First-principles data

Bi2Te2S in R3m, #160; r2SCAN and r2SCAN+rVV10; n (E ⊥ c) 4.758; refractive index for light polarized along the c axis 3.703
Ca4MgTe5 in R-3m, #166; hybrid DFT (HSE06); optical permittivity ε_opt 6.12; refraction index 2.47; optical birefringence 0.003; reflectance in the transparent region below the gap 0.180; electronic contribution to the polarizability 46.3 Å³ per formula unit